LAK on r2SCAN geometries predicts that SnO2 (P42/mnm) with Sb on 6.25% of the Sn sites (1.7×10²¹ cm⁻³) (periodic array of neutral dopants, at the undoped r2SCAN lattice, no spin-orbit coupling) (remark: not checked against measurements) has a ratio of doped to pristine band group velocity at the Fermi level, with supercell folding corrected for of 1.01, a spectral weight retained by the unfolded band at E$_{F}$ of 90 %, an antimony admixture in the band at the Fermi energy of 12 % and a host band weight on the substitution site before doping (at the Fermi surface) of 3.4 %. LAK on r2SCAN geometries predicts that Si (Fd-3m) doped with 0.463 at.% substitutional Sb (2.3×10²⁰ cm⁻³) (periodically doped with neutral impurities, r2SCAN cell parameters from before doping, excluding SOC) (remark: not checked against measurements) has a ratio of doped to pristine band group velocity at the Fermi level, with supercell folding corrected for of 0.97, a spectral weight retained by the unfolded band at E$_{F}$ of 97 %, an antimony admixture in the band at the Fermi energy of 2.9 % and a host band weight on the substitution site before doping (at the Fermi surface) of 0.5 %. LAK on r2SCAN geometries gives heavily gallium-doped 3C-SiC (F-43m) with 1.56% silicon-site substitution (7.6×10²⁰ cm⁻³) (periodically doped with neutral impurities, r2SCAN cell parameters from before doping, excluding SOC) (remark: not checked against measurements) a ratio of doped to pristine band group velocity at the Fermi level, with supercell folding corrected for of 0.86, a spectral weight retained by the unfolded band at E$_{F}$ of 73 %, a gallium admixture in the band at the Fermi energy of 5.3 % and a host band weight on the substitution site before doping (at the Fermi surface) of 0.4 %. r2SCAN predicts that heavily doped SiGe (F-43m) with 1.56% substitution of Ge by N ([N] = 3.7×10²⁰ cm⁻³) (alloy with chemical order, periodic uncharged dopants, r2SCAN-optimized lattice of the undoped material, site-symmetry group 3m, spin-orbit effects ignored) (remark: not checked against measurements) has a doped-to-undoped conduction band velocity ratio at the filling level for one electron per dopant, corrected for supercell band folding of 0.76, a Bloch character of the unfolded conduction band at the filling level for one electron per dopant atom of 62 %, a N contribution to the conduction band at the energy reached by filling it with one electron per dopant of 1.3 % and a percentage contribution of the replaced atom to the undoped conduction band, at the level it would fill to if each dopant gave one electron of 0.8 %. TASK on r2SCAN geometries gives InAs (F-43m) with B on 6.25% of the In sites (1.1×10²¹ cm⁻³) (periodic array of neutral dopants, at the undoped r2SCAN+rVV10 lattice, no spin-orbit coupling) (remark: not checked against measurements) a doped-to-undoped conduction band velocity ratio at the filling level for one electron per dopant, corrected for supercell band folding of 0.95, a Bloch character of the unfolded conduction band at the filling level for one electron per dopant atom of 83 %, a B contribution to the conduction band at the energy reached by filling it with one electron per dopant of 4.8 % and a percentage contribution of the replaced atom to the undoped conduction band, at the level it would fill to if each dopant gave one electron of 3.2 %. TASK on r2SCAN geometries gives Sb-doped ZnO (P63mc, 2.08% of Zn sites substituted, 8.8×10²⁰ cm⁻³) (ordered neutral dopants, r2SCAN lattice parameters of the pristine host, site symmetry 3m, spin-orbit coupling neglected) (remark: not checked against measurements; another form is close in energy, and other methods may prefer it) a ratio of doped to pristine band group velocity at the Fermi level, with supercell folding corrected for of 0.89, a spectral weight retained by the unfolded band at E$_{F}$ of 84 %, an antimony admixture in the band at the Fermi energy of 4.6 % and a host band weight on the substitution site before doping (at the Fermi surface) of 1.0 %. r2SCAN gives Ge (Fd-3m) doped with 0.463 at.% substitutional Ga (2.0×10²⁰ cm⁻³) (periodically doped with neutral impurities, r2SCAN cell parameters from before doping, excluding SOC, CB edge read at the L point) (remark: not checked against measurements) a ratio of doped to pristine band group velocity at the Fermi level, with supercell folding corrected for of 1, a spectral weight retained by the unfolded band at E$_{F}$ of 97 %, a gallium admixture in the band at the Fermi energy of 1.0 % and a host band weight on the substitution site before doping (at the Fermi surface) of 0.5 %. r2SCAN gives heavily doped SiGe (F-43m) with 0.926% substitution of Si by B ([B] = 2.2×10²⁰ cm⁻³) (periodically doped ordered alloy, neutral impurities, r2SCAN cell parameters from before doping, excluding SOC) (remark: not checked against measurements) a ratio of doped to pristine band group velocity at the Fermi level, with supercell folding corrected for of 1, a spectral weight retained by the unfolded band at E$_{F}$ of 99 %, a boron admixture in the band at the Fermi energy of 0.7 % and a host band weight on the substitution site before doping (at the Fermi surface) of 0.4 %. TASK on r2SCAN geometries gives tantalum-doped β-Ga$_{2}$O$_{3}$ (C2/m) at a doping level of 6.3×10²⁰ cm⁻³ (1.67% of the gallium sites) (charge-neutral periodic doping, site bonded to 6 oxygen atoms, cell fixed to the undoped r2SCAN lattice, no spin-orbit interaction) (remark: not checked against measurements) a ratio of doped to pristine band group velocity at the Fermi level, with supercell folding corrected for of 0.96, a spectral weight retained by the unfolded band at E$_{F}$ of 96 %, a tantalum admixture in the band at the Fermi energy of 2.5 % and a host band weight on the substitution site before doping (at the Fermi surface) of 0.9 %. LAK on r2SCAN geometries gives 4H-SiC (P63mc) doped with 3.8×10²⁰ cm⁻³ P (0.781% of the Si sublattice) (neutral dopant in a periodic supercell, quasi-cubic site with 4 C neighbors, undoped r2SCAN lattice parameters, 3m site symmetry, without SOC) (remark: not checked against measurements; another form is close in energy, and other methods may prefer it) a ratio of doped to pristine band group velocity at the Fermi level, with supercell folding corrected for of 0.99, a spectral weight retained by the unfolded band at E$_{F}$ of 82 %, a phosphorus admixture in the band at the Fermi energy of 2.7 % and a host band weight on the substitution site before doping (at the Fermi surface) of 0.5 %. r2SCAN gives heavily doped GaAs (F-43m) with 3.7% substitution of As by C ([C] = 8.1×10²⁰ cm⁻³) (periodically doped with neutral impurities, r2SCAN cell parameters from before doping, excluding SOC) (remark: not checked against measurements) a ratio of doped to pristine band group velocity at the Fermi level, with supercell folding corrected for of 0.97, a spectral weight retained by the unfolded band at E$_{F}$ of 97 %, a carbon admixture in the band at the Fermi energy of 1.8 % and a host band weight on the substitution site before doping (at the Fermi surface) of 2.7 %. HSE06 on r2SCAN geometries predicts that boron-doped Si$_{3}$Ge (P-4m2) containing 7.5×10²⁰ cm⁻³ of substitutional B_Ge (6.25% of that sublattice) (periodically doped ordered alloy, neutral impurities, r2SCAN cell parameters from before doping, excluding SOC) (remark: not checked against measurements) has a ratio of doped to pristine band group velocity at the Fermi level, with supercell folding corrected for of 1.01, a spectral weight retained by the unfolded band at E$_{F}$ of 98 %, a boron admixture in the band at the Fermi energy of 1.8 % and a host band weight on the substitution site before doping (at the Fermi surface) of 2.1 %.